First-principles data

Q: What does r2SCAN+D3(BJ) give for ordered NbTe0.25S1.75 [P3m1, no. 156]?
A: The energy of formation is -1.15 eV per atom.

Task: estimate the r²SCAN result for Al4As3GaN2 [I-4m2, no. 119] (remark: without LO-TO splitting).
Answer: top optical phonon 567 cm⁻¹

Q: What does PBEsol give for AlFe2Si [P4/mmm, no. 123] (-1.2% equibiaxial strain in (100))?
A: The lowest optical phonon at the zone centre (negative if imaginary) is 223.4 cm⁻¹.

Q: What does r²SCAN give for CuPS3 [P42/mnm] (+2.4% uniaxial strain along [001])?
A: The energy relative to the unstrained cell is 2.213 meV/atom and the uniaxial stress, positive in tension is 1.448 GPa.

Q: What does r²SCAN give for T′-CuLa2O4 [I4/mmm, no. 139] (+3% equibiaxial strain in (110))?
A: The lattice constant a is 4.024 Å, the lattice constant c is 13.00 Å, the density is 6.401 g/cm³, the mean distance to the nearest neighbour is 2.232 Å, the shortest distance from Cu to its first shell of neighbours is 2.012 Å and the longest distance from Cu to its first shell of neighbours is 2.012 Å.
As measured, unstrained CuLa2O4 (Cmce) has a density of 7.03 g/cm³ (single crystal, annealed in N2). As measured, unstrained CuLa2O4 (tetragonal, I4/mmm) has a = 3.81, c = 13.18 Å.

Q: What does LDA give for CuAg [Pmmn] (on the lattice of AuAg)?
A: The density of states within about 0.2 eV of the Fermi level is 0.288 states/eV per atom and the mean Fermi velocity is 10.59 10⁵ m/s.

Task: estimate the r²SCAN result for O8ScV2Y [I-4, no. 82] (+0.75% equibiaxial strain in (001)).
Answer: lowest optical phonon at the zone centre (negative if imaginary) 162.4 cm⁻¹, mean electronic relative permittivity 5.058, long-wavelength refractive index (mean over directions) 2.249 and birefringence (extraordinary less ordinary index) -0.127

Task: estimate the PBEsol result for Al4CaO8Sr [F-43m, no. 216].
Answer: hole mass (harmonic mean over directions) 2.404 m_e, shear modulus (Hill average) 40.79 GPa, Young's modulus (Hill average) 113.0 GPa, elastic constant C11 185.8 GPa and elastic constant C12 152.6 GPa

Task: estimate the r²SCAN result for NbVFe [Imma] (+2.4% biaxial strain in the (010) plane) (remark: doubtful).
Answer: net moment 0.48 μB per atom

Q: What does r2SCAN+D3(BJ) give for As6PbSn5 [Cm, no. 8]?
A: The lowest optical phonon at the zone centre (negative if imaginary) is 38.26 cm⁻¹.

Task: estimate the PBEsol result for AlGa3PSb3 [Cm, no. 8] (+2% equibiaxial strain in (010)).
Answer: volume 27.1 Å³ per atom

Task: estimate the r²SCAN result for BaIrNiAu [R3m] (on the lattice of BaIrNiCu).
Answer: mean distance to the nearest neighbour 2.651 Å and mean distance from the Au site to its 6 nearest neighbours 2.605 Å